{"compound": "Ti3Ru4Ni2Al3", "space_group": "P3m1", "method": "r2SCAN", "formation energy per atom [eV/atom]": -0.8}
{"compound": "Ni2AuIn2", "space_group": "P3m1", "method": "PBEsol", "formation energy per atom [eV/atom]": -0.2}
{"compound": "YIn4", "space_group": "P21/m", "method": "PBEsol", "formation energy per atom [eV/atom]": -0.3}
{"compound": "B20 CoGe", "space_group": "P213", "method": "PET-OMat-S (machine-learned potential)", "formation energy per atom [eV/atom]": -0.2}
{"compound": "Hg1 S3 Sn2", "space_group": "I4/mmm, No. 139", "method": "HSE06", "remark": "doubtful: it includes the strain energy of another functional's geometry", "formation energy per atom [eV/atom]": -0.2}
{"compound": "Bi1 In5 Te9", "space_group": "Cm, No. 8", "method": "rev-vdW-DF2", "formation energy per atom [eV/atom]": -0.2}
{"compound": "Al7 As3 P2 Sb2", "space_group": "R3m, No. 160", "method": "PBEsol", "formation energy per atom [eV/atom]": -0.3}
{"compound": "Cu2 In4 Lu1 Y1", "space_group": "Amm2, No. 38", "method": "HSE06", "formation energy per atom [eV/atom]": -0.4}
{"compound": "Al5 Bi3 P2", "space_group": "Imm2, No. 44", "method": "SCAN", "remark": "doubtful: it includes the strain energy of another functional's geometry", "formation energy per atom [eV/atom]": -0.2}
{"compound": "BaSrTi2O6", "space_group": "R3m", "method": "LDA", "remark": "doubtful: it includes the strain energy of another functional's geometry", "formation energy per atom [eV/atom]": -3.5}
{"compound": "Al1 Ni2 Pd1", "space_group": "P4/mmm, No. 123", "method": "LDA", "remark": "doubtful: it includes the strain energy of another functional's geometry", "formation energy per atom [eV/atom]": -0.5}
{"compound": "ZrTiTa2N4", "space_group": "Pmm2", "method": "PBEsol", "formation energy per atom [eV/atom]": -1.6}